{"compound": "hydroxylated α-Al2O3(0001) slab carrying 15.3 bridging OH groups per square nanometer of surface", "system": "Al atom (in AlCl; bonded to Cl, and to 3 O of the surface) of the adsorbed product of the step O-H* + O-AlMeCl* → (O)2AlCl* + CH4 (earlier: AlMe2Cl monomer binds at O-H and loses Me as CH4), coverage 0.73 per nm²", "method": "HSE06 ΔSCF on r²SCAN+rVV10 geometries", "remark": "not checked against measurements; the product may have lower forms", "ΔBE(Al 2p3/2) vs. Al bonded to 2 C and Cl in AlMe2Cl(g) [eV]": -2.46}
{"compound": "clean RuAl(110)", "system": "surface Al atom (bonded to 6 Ru and 3 Al, and to Cl of the adsorbate; level with the adsorbate-free surface's top heavy atom; one of 2 alike) beside reacted Cl2 (split into 2 × Cl (on Al and Ru)), coverage 1.00 per nm²", "method": "PBEsol ΔSCF on r²SCAN+rVV10 geometries", "remark": "its lab check passed, but had no case like this; other products may be lower", "EB(Al 2p3/2) − EB(substrate Al 2p3/2) [eV]": 0.68}